Crystal  Symmetry  Case  Method  Result
TaTi2S2Se4  #8  ε_biax = -0.5% in the (001) plane  r2SCAN+D3(BJ)  maximum distance from Ta to its first-shell neighbors 2.587 Å; relative change in the (001) interplanar spacing 0.240 %
Fe6Si  #166  -  r²SCAN  mean density of states in a window of roughly ±0.2 eV centred on E_F 0.619 states/eV per atom; spin polarization ratio near the Fermi energy -37.36 %; largest local spin magnetic moment μ_spin 2.554 Bohr magnetons